First-principles data

With r²SCAN+rVV10, we obtain for BaCuRuAs$_{2}$(100) (I-4m2, #119) (8.3 Å film) (remark: doubtful: it includes the strain energy of another functional's geometry) a surface energy per unit area of 0.9 J/m^2.
With DFT (PBEsol), we obtain for Ta substituting for Nb (site 2 of 2) in Nb2Si3C5 (R3m) (25% Ta) a mean density of states in a window of roughly ±0.4 eV centred on E$_{F}$ of 0.342 states/eV per atom.
With HSEsol, we obtain for ScCu$_{2}$InO$_{4}$ (P-3m1, #164) a calculated maximum bandgap in the neighbourhood of the Fermi energy of 2.129 eV and a calculated energy of the lowest unoccupied state relative to the highest occupied state of 2.129 eV.
Calculations on Cl replacing Se in RbCa$_{2}$AsSe (I-4m2, #119) (1 in 5) with r2SCAN meta-GGA yield a unit-cell parameter a of 5.025 Å, a cell parameter along the c axis of 16.07 Å, an average of the 2 shortest interatomic distances from the doping site of 2.725 Å and a ΔV$_{atom}$/V$_{atom}$ of -0.061 %.
With r2SCAN meta-GGA, we obtain for SnGeSb2Te5 (Cm) a unit-cell parameter a of 13.72 Å, a b-axis lattice constant of 6.178 Å, a cell parameter along the c axis of 9.706 Å, a calculated density of 6.023 g/cc, an average nearest-neighbor distance ⟨d$_{NN}$⟩ of 2.879 Å and a conventional-cell β of 134.0 °. Measurements on SnGeSb2Te5 (trigonal, P-3m1) find a density of 6.46 g/cm³ (X-ray density).
Calculations on tungsten(IV) sulfide (Pmn2$_{1}$, #31) with PBE+D3(BJ) yield a unit-cell parameter a of 3.198 Å, a b-axis lattice constant of 5.685 Å, a cell parameter along the c axis of 11.73 Å, a calculated density of 7.727 g/cc, an average nearest-neighbor distance ⟨d$_{NN}$⟩ of 2.413 Å and an average spacing between neighboring layers of 5.863 Å. As measured, WS2 (P63/mmc) has a density of 7.4 g/cm³.
With r2SCAN meta-GGA, we obtain for B$_{2}$AsSb(11-20) (R3m, #160) (7.1 Å film) a VBM depth below vacuum of 5.1 eV.
Calculations on Cu$_{2}$Zn(100) (C2/m, #12) (7.9 Å film) with DFT-LDA (remark: doubtful: it includes the strain energy of another functional's geometry) yield a surface energy per unit area of 1.7 J/m^2.